Simulation summary

Crystal & Symmetry & Case & Method & Remark & Result \\
\hline
AlRh & Pm$\bar{3}$m, cubic & N bound to the Rh vacancy, 4 Al and 1 Rh around the N atom, energy to form the vacancy counted, N$_{2}$ gas as the N source, removed Rh placed in a pure Rh reservoir & RPBE on rescaled r2SCAN geometries & not checked against measurements & solution energy E$_{sol}$ excluding zero-point energy 2.69 eV; solution energy including r2SCAN zero-point energy 2.72 eV \\
MoP & P$\bar{6}$m2, hexagonal & cobalt atom occupying a phosphorus lattice site (CoP) & PBEsol on r2SCAN geometries & not checked against measurements & solution energy of Co relative to bulk Co and bulk P 3.23 eV \\
amorphous Al2O3 & - & one Ne atom, at one cell's lowest site, centred 2.34 Å from the nearest atom of the undisturbed glass, closest contact Ne to Al 2.38 Å & rev-vdW-DF2 on r2SCAN+rVV10 geometries & not checked against measurements; a learned potential made the glass & incorporation energy E$_{inc}$ (free-gas reference, negative means bound) 0.60 eV \\
excess Ca atom dissolved in methylated organosilicate (SiCOH), one –CH3 per Si & - & charge q = +1, E$_{F}$ − E$_{VBM}$ = E$_{g}$/2, mean of the per-cell minimum-energy sites & PBEsol on r2SCAN geometries & not checked against measurements; the glass is a bond-switching model & solution energy with bulk calcium as the reference state 0.13 eV; E$_{sol}$ (ref. free Ca atom) -1.97 eV \\
Mo$_{2}$N & I4$_{1}$/amd, tetragonal & ruthenium atom occupying a nitrogen lattice site (RuN) & RPBE on r2SCAN geometries & not checked against measurements; the host's order may not be its lowest; the perfect host can distort, which makes this less sure; the ideal crystal is unstable in this method & defect formation energy of dissolved Ru, chemical potentials set by bulk Ru and N$_{2}$ 5.36 eV \\
Rh interstitial in a-Al$_{2}$O$_{3}$ & - & charge q = +2, E$_{F}$ − E$_{VBM}$ = E$_{g}$/2, mean of the per-cell minimum-energy sites & r2SCAN+rVV10 on r2SCAN geometries & not checked against measurements; a learned potential made the glass & solution energy with bulk rhodium as the reference state 3.56 eV; E$_{sol}$ (ref. free Rh atom) -2.22 eV \\
BPSG with an atomic ratio B:P:Si = 3:2:14 (modeled as Si$_{28}$B$_{6}$P$_{4}$O$_{75}$) & - & one H2O molecule, most favorable site in one cell, center to nearest glass atom 1.93 Å before insertion, shortest contact after insertion 1.44 Å for H–O & r2SCAN on r2SCAN+rVV10 geometries & not checked against measurements; the glass is a bond-switching model & incorporation energy E$_{inc}$ (free-gas reference, negative means bound) -0.52 eV \\
organosilicate glass (SiCOH) with CH2 as a quarter of its bridges (modelled as Si32C16O48H32) & - & one Ar atom, at one cell's lowest site, centred 2.75 Å from the nearest atom of the undisturbed glass, closest contact Ar to H 2.84 Å & PBE0-D3(BJ) on r2SCAN+rVV10 geometries & not checked against measurements; the glass is a bond-switching model & incorporation energy E$_{inc}$ (free-gas reference, negative means bound) -0.25 eV \\
Nb2N & P-31m & interstitial Co & optB86b-vdW on r2SCAN geometries & not checked against measurements & impurity formation energy of Co with μ_Co = E$_{bulk}$(Co) 3.17 eV \\
NbN & P-6m2 & Al on Nb's site & PBEsol on r2SCAN geometries & not checked against measurements & solution energy of Al relative to bulk Al and bulk Nb 2.47 eV \\
phosphosilicate glass (PSG) with P:Si = 1:8 (Si$_{32}$P$_{4}$O$_{74}$ model) & - & one H2 molecule, most favorable site in one cell, center to nearest glass atom 2.94 Å before insertion, shortest contact after insertion 2.60 Å for H–O & PBE0-D3(BJ) on r2SCAN+rVV10 geometries & not checked against measurements; the glass is a bond-switching model & incorporation energy E$_{inc}$ (free-gas reference, negative means bound) -0.15 eV \\
TiSi$_{2}$ & Fddd, orthorhombic & tungsten atom occupying a titanium lattice site (WTi) & optB86b-vdW on r2SCAN geometries & not checked against measurements & solution energy of W relative to bulk W and bulk Ti 0.58 eV \\